Simulation summary

According to rev-vdW-DF2, an ordered monolayer of the carboxylic acid C9H18O2 (R-COOH → RCOO* + ½ H2, R = octyl) on clean palladium (111) surface (grafting density 5.09 molecules/nm², 1 per simulation cell) (remark: this kind of calculation missed its lab check; r2SCAN+rVV10's magnetism here may be an artefact; such tilts were far too large) has a tilt of the tails from the surface normal of 29 degrees.

According to rev-vdW-DF2, an ordered monolayer of the alcohol C4H10O (R-OH → RO* + H*, R = butyl, H* on a surface anion) on bare MgO(100) surface (grafting density 3.79 molecules/nm², 1 per simulation cell) (remark: this kind of calculation missed its lab check; such tilts were far too large; protons moved, so the layer isn't quite the equation's product) has a tilt of the tails from the surface normal of 68 degrees.